Calculations on the reaction O-SiF3* + H2O → O-SiF2(OH)* + HF (co-reactant's ligand exchange; following O-H* + SiF4 → O-SiF3* + HF; the grafted Si is bonded to one O of the surface) on α-cristobalite SiO2(101) with 4.9 single silanols per nm² (1.63 nm² cell) with transition-state theory on HSE06-D3(BJ)//r2SCAN+rVV10 with a ωB97M-V cluster correction (remark: r2SCAN+rVV10 missed its lab check on barriers; a higher saddle may lie on the way) yield a log10 of the rate constant of crossing the barrier in s⁻¹ (from the adsorbed state, 300 °C) of 3.9 and a log10 of the rate constant of crossing the barrier in s⁻¹ (from the adsorbed state, 400 °C) of 5.0.
Calculations on the gas-phase dissociation VHEt3 → VHEt2 + C2H5 with CCSD(T)//ωB97X-D3(BJ) (remark: not checked against measurements; some of this molecule's thresholds have a large triples correction) yield a bond dissociation energy at 0 K of 1.96 eV.
Calculations on wurtzite GaN co-doped with Ca (12.5% of cation sites) and Sn (12.5% of cation sites) (stress-free, Ga36Ca6Sn6N48 SQS supercell, one configuration) with HSE06 on r2SCAN+rVV10 geometries (remark: this method missed its lab check) yield a computed band gap (counting any defect levels) of 1.65 eV.
With HSE, we obtain for an O vacancy with added S near the interface of amorphous Al2O3 on β-Ga2O3(-201) (1.1 Å into the amorphous Al2O3 from interface 1) (remark: one site in one model; a metastable level; the glass itself may hold the carrier; includes a wider rearrangement of the stack; this method missed its lab check) a transition level above valence band of β-Ga2O3 (+3/+2) of 0.96 eV.
Calculations on an antiparallel bilayer of CdI2-type ZnBr2 on ZrS2 midway between AbC AcB and AbC BaC stacking (stacking order: bottom → top, anions: uppercase, in-plane lattices: strained to match) with r2SCAN+rVV10 (remark: not checked against measurements) yield an energy relative to AbC AcB stacking of 15.96 meV per unit cell, an interlayer spacing between the facing atomic planes of 3.273 Å and an electrostatic potential step (vacuum above minus below) of 86.8 mV.
With r²SCAN, we obtain for Cl substituting for O next to N substituting for O (Cl_O–N_O) in cuprous oxide (Pn-3m) (charge 0, Cs symmetry, further mode above the host's phonon bands: the only one, largest on an O with 4 Cu as neighbours) (remark: the structure may be metastable in r2SCAN) a harmonic wavenumber of 691 cm-1.
With optB88-vdW on rev-vdW-DF2 geometries, we obtain for an ordered monolayer of the carboxylic acid C12H25NO2 (R-COOH → RCOO* + H*, R = 11-aminoundecyl, H* on a surface anion) on bare monoclinic ZrO2(-111) substrate (remark: not checked against measurements; a small difference, which magnifies errors) a reaction energy per added molecule (on going from 2.25 to 4.51 per nm², negative if favourable) of -3.1 eV.
Calculations on the reaction Si-O + CH3OH → Si-OCH3 + H-O of one molecule with one Si-O bond in organosilicate glass (SiCOH) with CH2 as a quarter of its bridges (modelled as Si32C16O48H32) (at one 1.62 Å bond picked as typical, with the attacked Si bonded to 3 O and 1 C, and the leaving O to 2 Si at an angle of 143° to the bond, in the product) with r2SCAN+rVV10 (remark: the glass is a bond-switching model; other bonds change too) yield a Bader charge of the attacked Si of 3.14 e, a Bader charge of the leaving O of -1.43 e, a Bader charge of the molecule's O of -1.41 e and a Bader charge of the transferred H of 0.62 e.